DD-PBE0 on HSE06 geometries gives the S–S complex (S_C–S_C) in 4H-CSi (No. 186) (4H polytype, charge +1, spin 1/2, on the hexagonal site of C and the quasi-cubic site of C, about Cs symmetry, nucleus: C with 4 Si at 1.84 to 1.89 Å, 1.86 Å from the atom with the most spin, mean of 2 alike) an isotropic HFCC for ¹³C of 24.8 MHz, an axial component b of the carbon-13 hyperfine tensor (A∥ = a + 2b) of 1.40 MHz and a local spin population from Voronoi analysis of 0.026 electrons. r²SCAN on HSE06 geometries predicts that W on a lattice site in cubic diamond (C) (charge 0, spin 1, about Td symmetry, nucleus: C with 4 C at 1.52 to 1.55 Å, 3.94 Å from the atom with the most spin, mean of 12 alike) (remark: in a test radical the isotropic part was over 25% off the all-electron value) has an isotropic HFCC for ¹³C of 1.73 MHz and an axial component b of the carbon-13 hyperfine tensor (A∥ = a + 2b) of 0.48 MHz.